First-principles data

Task: estimate the r2SCAN meta-GGA result for BaCa3S4 [Cmmm] (Imma order).
Answer: volume 25.7 Å³/atom

Q: What does rev-vdW-DF2 give for Zn2Al2Te5 [P-3m1, trigonal]?
A: The volume is 28.8 Å³/atom.